bare, unpassivated amorphous InGaZnO4, surface In atom (bonded to 3 O, and to O of the adsorbate; 1.5 Å below the adsorbate-free surface's top heavy atom) beside reacted H2O (split into OH (on Ga and In) and H (on O)), coverage 0.86 per nm² | PBEsol ΔSCF on r2SCAN+rVV10 geometries (remark: its lab check passed, but had no case like this; one small patch, and a learned potential made the glass; its calibration, in a metal, may not carry over; other products may be lower) | In 3d5/2 XPS peak position on a binding-energy scale zeroed at the adsorbate-free surface's vacuum level and calibrated with one measured line 450.98 eV
hydroxylated bixbyite In2O3(111), with 3.4 bridging OH per nm², surface In atom (bonded to 5 O, and to S of the adsorbate; 1.6 Å below the adsorbate-free surface's top heavy atom) beside reacted EtSH (split into C2H5S (on In) and H (on O)), coverage 0.56 per nm² | HSE06 ΔSCF on r2SCAN+rVV10 geometries (remark: its lab check passed, but had no case like this; its calibration, in a metal, may not carry over; other products may be lower) | In 3d5/2 XPS peak position on a binding-energy scale zeroed at the adsorbate-free surface's vacuum level and calibrated with one measured line 448.65 eV
p(2×2) asymmetric-dimer reconstruction of clean Si(100), In atom (bonded to 2 Si of the surface) of reacted InCl3 (split into In (on Si) and 3 × Cl (on Si)), coverage 0.85 per nm² | r2SCAN ΔSCF on r2SCAN+rVV10 geometries (remark: its lab check passed, but had no case like this; its calibration, in a metal, may not carry over; other products may be lower; less sure, as electrons probably drifted into a level that the hole pulls down) | In 3d5/2 XPS peak position on a binding-energy scale zeroed at the adsorbate-free surface's vacuum level and calibrated with one measured line 449.81 eV
bare, unpassivated (110) InP, surface In atom (bonded to 3 P, and to Cl of the adsorbate; 0.3 Å below the adsorbate-free surface's top heavy atom) beside the adsorbed product of the step HfCl4 → HfCl3* + Cl*, coverage 0.68 per nm² | PBEsol ΔSCF on r2SCAN+rVV10 geometries (remark: its lab check passed, but had no case like this; its calibration, in a metal, may not carry over; the product may have lower forms) | In 3d5/2 XPS peak position on a binding-energy scale zeroed at the adsorbate-free surface's vacuum level and calibrated with one measured line 449.18 eV